Computed values

YIrGe₂ (Immm), r2SCAN-relaxed structure, a < b < c by r²SCAN -> G/A (ballistic) across (001) 0.186 ×10¹⁵ S/m², G/A (ballistic) across (100) 0.423 ×10¹⁵ S/m², G/A (ballistic) across (010) 0.180 ×10¹⁵ S/m², G/A (ballistic) across (110) 0.399 ×10¹⁵ S/m², G/A (ballistic) across (101) 0.419 ×10¹⁵ S/m², G/A (ballistic) across (011) 0.184 ×10¹⁵ S/m²